| formula | space group | expt. | method | result |
|---|---|---|---|---|
| LaCu6Al6 | Immm | - | r²SCAN | bulk modulus 116 GPa |
| Sr2Pd3Ag | P63/mmc | - | r²SCAN | average QTAIM atomic volume of Sr 18.4 Å^3; average QTAIM atomic volume of Pd 22.8 Å^3; average QTAIM atomic volume of Ag 21.4 Å^3 |
| Mg4In3Al | P4/mmm | - | r²SCAN | first-neighbor distance r(Mg–Al) 2.99 Å; first-neighbor distance r(Mg–In) 3.07 Å |
| LaIrGeO | P4/nmm | - | r²SCAN | DOS at EF with SOC 0.20 per eV per atom |
| PdAs3 | Im-3 | - | r²SCAN | reflectance at 450 nm 51 %; reflectance at 550 nm 54 %; reflectance at 633 nm 53 %; reflectance at 650 nm 52 % |
| ZrTiMoRh | P4mm | - | r²SCAN | Re εr at 633 nm wavelength 0.18; imaginary permittivity ε″ at 633 nm 27 |
| Rb3MoBr6 | P21/c | - | r2SCAN+U+rVV10 | total magnetic moment per atom 0.0 Bohr magnetons per atom |
| MnPd8Te2 | C2/m | - | r²SCAN | ΔHf -0.3 eV/atom |
| Hf2WMn3 | R-3m | - | r²SCAN | Re εr at 633 nm wavelength 7.1; imaginary permittivity ε″ at 633 nm 29 |
| ordered Sr0.75Ca0.25Mg | P4/mmm | - | r²SCAN | L* (CIELAB colour) 82; CIE a* -5; b* 1; CIELAB chroma C* 5 |
| SrCu2(SeO3)2Cl2 | P21 | - | HSE | theoretical band gap 3.6 eV |
| Zr8NiCu3 | P4/mmm | - | r²SCAN | volume per atom 19 Å³ per atom |
| CaMgGe2O6 | C2/c | - | r²SCAN | hole effective mass at 31 degrees from the crystallographic a direction 1.7 m₀; b-axis hole effective mass 6.4 m₀; hole effective mass at 31° from the normal to the ab plane 7.9 m₀ |
| K4Na2TeO6 | P21/c | - | r²SCAN | average QTAIM atomic volume of K 18.4 Å^3; average QTAIM atomic volume of Na 8.5 Å^3; average QTAIM atomic volume of Te 9.0 Å^3; average QTAIM atomic volume of O 16.7 Å^3 |
| Ba5Ga5As | P-6m2 | - | r²SCAN | stiffness coefficient c11 65.9 GPa; stiffness coefficient c12 18.9 GPa; stiffness coefficient c13 16.4 GPa; stiffness coefficient c33 74.4 GPa; stiffness coefficient c44 18.5 GPa |
| WRh2Ir | Cmcm | - | r²SCAN | resistivity–mean free path product along the worst axis 13.3 ×10⁻¹⁶ Ω m² |
| Cu2ZnSnSe3S | P1 | - | r²SCAN | avg. Bader charge (Cu) 0.45 e; avg. Bader charge (Zn) 0.84 e; avg. Bader charge (Sn) 1.29 e; avg. Bader charge (Se) -0.72 e; avg. Bader charge (S) -0.88 e |
| pyrite-type CoSe2 | - | density = 7.12 g/cm³ (trogtalite, calculated from X-ray cell) | r²SCAN | elastic shear modulus 55.7 GPa; E 139 GPa; Poisson's coefficient ν 0.25; mass per unit volume 7.07 g/cc; K 92.5 GPa; elastic anisotropy index Aᵁ 0.01 |
| Y4Au5Zn3 | Pm | - | r²SCAN | first-neighbor distance r(Au–Zn) 2.55 Å; Au–Au nearest-neighbor distance 2.75 Å; first-neighbor distance r(Y–Au) 2.98 Å |
| chalcophanite (ZnMn3O7·3H2O) | - | - | r2SCAN+U+rVV10 | EFG Vzz (Zn) 0.27 ×10²¹ V/m²; electric field gradient asymmetry η at the zinc nucleus 0.00; unsigned quadrupole coupling constant (QCC) of Zn 0.806 MHz; highest-frequency Zn NQR line 0.242 MHz; EFG Vzz (Mn) 1.77 ×10²¹ V/m²; electric field gradient asymmetry η at the manganese nucleus 0.69 |
| NbP2O7 | Pca21 | - | r²SCAN | electron effective mass 2.80 m₀ |
| Pd2RhTe2 | Ibam | - | r²SCAN | stiffness coefficient c44 47.9 GPa; stiffness coefficient c55 0.3 GPa; stiffness coefficient c66 54.4 GPa |
| La2Np2O9 | P-1 | - | r2SCAN+U | theoretical smallest valence-to-conduction band separation at the same k-point 2.43 eV; theoretical band gap with SOC 2.02 eV |
| Mg14ZnSi | Amm2 | - | r²SCAN | Re εr at 633 nm wavelength -32; imaginary permittivity ε″ at 633 nm 16 |